hexagonal La2O3, Y–Si defect pair (Y_La–Si_La), charge 0, spin 1/2, about Cs symmetry, nucleus: La with 7 O at 2.39 to 2.88 Å, 3.69 Å from the atom with the most spin, mean of 2 alike by r²SCAN on HSE06 geometries (remark: this charge is never the stable one; the isotropic part lacks core polarization) -> ¹³⁹La isotropic hyperfine coupling constant 32.7 MHz, anisotropic HF constant b of ¹³⁹La (defined by A∥ = a + 2b) 9.23 MHz